First-principles data

At the r2SCAN meta-GGA level, Mg₃TiO₅ (magnesium titanium oxide) (C2/m, no. 12) shows a theoretical density of 3.59 g/cm^3, an energy above the convex hull of competing phases of 63 meV per atom and a cohesive energy (E_coh) of 5.73 eV/atom.

According to r2SCAN meta-GGA, a (310) slab of Mn₄Ni intermetallic (I4/m, no. 87) has a work function φ of 4.24 eV.

According to r2SCAN meta-GGA, Be₃Zn₃Se₄S₂ (Cm, no. 8) has an E_form of -0.95 eV/atom.

According to r2SCAN meta-GGA, Ca₂YFeO₅ (calcium yttrium iron oxide) (P6₃/mmc, no. 194) has a largest atomic magnetic moment of 3.69 Bohr magnetons, a magnetization of 0.00 T and a lowest energy among non-FM spin configurations, referenced to FM of -202.5 meV per magnetic atom.